{"formula": "BaEu2Cu4Si16", "sg": "I4/mmm", "xc": "PBE+U", "atomic volume [Å3/atom]": 18.0}